r2SCAN+rVV10 run on ScAs (100) [Fm-3m]/TiAlN2 (001) [P4/mmm] [rock salt (100)] junction finished: work per unit area to separate the interface into two free surfaces = 1.37 J m-2, shortest interatomic distance across the interface = 2.49 Å, junction contact potential = 2.68 eV
r2SCAN+rVV10 run on I4/mmm Pt2Si(101) on P-62m Yb3Si5(10-10) finished: work per unit area to separate the interface into two free surfaces = 2.77 J m-2, shortest interatomic distance across the interface = 2.32 Å